Task: estimate the GFN1-xTB (tight binding) result for WSeS (tungsten sulfide selenide) (P-6m2) ((0001) plane strained biaxially by +1.2%).
Answer: electron effective mass 0.92 electron masses

In the lab, unstrained TiO2 (anatase, I41/amd) shows an electron mass of 1 m_e (single crystal).
Task: estimate the DFT (r2SCAN) result for titanium(IV) oxide(B) (uniaxially strained by -3% along [010]).
Answer: electron effective mass 2.01 electron masses

Task: estimate the DFT (PBE) result for ordered In0.5Sc0.5N (Cm) (in the InGaN2 lattice).
Answer: electron effective mass 0.36 electron masses

Q: What does DFT (PBE) give for hexagonal LiZnSb (P63mc) (at 1.5 GPa)?
A: The electron effective mass is 0.12 electron masses.

Task: estimate the optB88-vdW result for Y2TaSbO8 (Cm) (remark: doubtful).
Answer: electron effective mass 1.53 electron masses

Q: What does DFT (PBE) give for CuHgSBr (Pmma)?
A: The electron effective mass is 0.27 electron masses.

Task: estimate the DFT (PBE) result for a nanosheet of HfSn3Se6S2 (biaxial in-plane strain ε = +1.5%).
Answer: electron effective mass 0.33 electron masses

Q: What does DFT (r2SCAN) give for KScZr2O6 (Amm2)?
A: The electron effective mass is 1.63 electron masses.